Calculated properties

GGA-PBE gives the (10-10) surface of Ta2NbN3 (P-62m) (17.7 Å film) a specific surface energy of 3.11 J/m².